Crystal & Space group & experiment & Theory & ΔE$_{f}$ [eV atom⁻¹] \\
\hline
monoclinic Ca$_{3}$HfSi$_{2}$O$_{9}$ & #14 & - & DFT (r2SCAN) & -3.42 \\
monoclinic TlBiIn$_{2}$Br$_{6}$ & #14 & - & r²SCAN+rVV10 & -0.80 \\
monoclinic GaGeBr$_{5}$ & #9 & - & r²SCAN+rVV10 & -0.72 \\
tetragonal ZrV$_{2}$Al$_{4}$ & #139 & - & DFT (r2SCAN) & -0.47 \\
monoclinic Ti$_{3}$NbPd & #12 & - & DFT (r2SCAN) & -0.20 \\
Li5NiCl8 & Cmmm & - & r²SCAN+U & -1.65 \\
cubic CaMgAgAu & #216 & - & DFT (r2SCAN) & -0.47 \\
triclinic C$_{4}$H$_{12}$O$_{6}$P$_{2}$ & #2 & - & r²SCAN+rVV10 & -0.92 \\
EuNb8O14 & Pbam & - & DFT (r2SCAN) & -2.76 \\
monoclinic Pd$_{2}$CuAu$_{4}$ & #12 & - & DFT (r2SCAN) & -0.10 \\
Sc2PtZn & Fm-3m & - & DFT (r2SCAN) & -0.89 \\
orthorhombic RaGdCuTe$_{3}$ & #63 & - & r²SCAN+rVV10 & -1.44 \\
Sc6SiTe2 & Pnma & - & DFT (r2SCAN) & -0.87 \\
LuCl3 & C2/m & formation enthalpy = -226 kcal/mol (298 K, critical evaluation of experiments) & r²SCAN+rVV10 & -2.62 \\
monoclinic C$_{12}$H$_{11}$Cl$_{2}$MnN$_{5}$O & #9 & - & r²SCAN+rVV10 & -0.19 \\
orthorhombic KLi$_{2}$VS$_{4}$ & #40 & - & r²SCAN+rVV10 & -1.29 \\
rhombohedral Ce$_{3}$Nd$_{5}$N$_{8}$ & #166 & - & DFT (r2SCAN) & -1.65 \\
tetragonal SrPdGeN & #129 & - & DFT (r2SCAN) & -0.79 \\
orthorhombic Sr$_{2}$Pd$_{3}$Sb$_{2}$As & #71 & - & DFT (r2SCAN) & -0.92 \\
Sr2FeO3 & Immm & - & r²SCAN+U & -2.57 \\
orthorhombic TaC$_{2}$H$_{6}$SeCl$_{5}$ & #36 & - & r²SCAN+rVV10 & -0.77 \\
La4Ge2N & P21/m & - & DFT (r2SCAN) & -1.04 \\
orthorhombic CsEuMgSe$_{3}$ & #63 & - & r²SCAN+rVV10 & -1.67 \\
triclinic Li$_{6}$Pt$_{2}$O$_{7}$ & #2 & - & DFT (r2SCAN) & -1.54 \\